Simulation summary

r2SCAN predicts that HfTiZr2O8 [I-42m] has an a-axis lattice constant of 5.034 Å and a c lattice constant of 10.43 Å. LDA gives LiGe2N3(110) surface [Cmc21] (14.3 Å film) an EA of 3.30 eV. PBEsol predicts that the (11-20) surface of MgCd3Se2Te2 [P3m1] (4.5 Å film) has a computed energy band gap of 2.50 eV. LDA predicts that the (001) surface of rock-salt PbSe [Fm-3m] (9.2 Å film) has an EA of 4.06 eV. In experiments on PbSe (Fm-3m), the electron affinity is 4.2 eV. LDA predicts that ZrPtSi(110) surface [F-43m] (6.5 Å film) (remark: doubtful: it includes the strain energy of another functional's geometry) has a surface energy per unit area of 2.40 J/m2. PBEsol gives face-centered cubic Co(111) surface (8.1 Å film) a D(E) averaged from about 0.2 eV below to about 0.2 eV above EF of 0.843 states/eV per atom, a spin polarization near the Fermi level of -63.83 % and a max. atomic spin moment ms of 1.742 Bohr magnetons. PBEsol gives LaSi2TaO8 [I-4m2] a G_VRH of 72.59 GPa, an isotropic Young's modulus in the Voigt–Reuss–Hill (VRH) scheme of 193.7 GPa, a stiffness matrix element C11 of 359.2 GPa, a stiffness matrix element C12 of 52.79 GPa and a stiffness matrix element C13 of 128.6 GPa. PBE gives Cd3SeTe2 [P3m1] a heat of formation of -0.50 eV per atom. PBEsol predicts that zinc-blende Sn0.5Ge0.5(110) surface (8.6 Å film, hydrogen-capped) has a VBM depth below vacuum of 4.46 eV. PBEsol gives AgRhO2(10-10) surface [P63/mmc] (5.3 Å film) a surface energy per unit area of 1.12 J/m2. PBEsol predicts that Ca2Y2CAs2(11-20) surface [P-6m2] (8.3 Å film) has a ⟨dNN⟩ of 2.562 Å, a height difference between the highest and lowest nuclei in the film of 6.617 Å and a shortest interatomic distance d_min of 2.243 Å. PBE gives ZrN [P63/mmc] (remark: doubtful) an average Fermi velocity of 4.674 10⁵ m/s.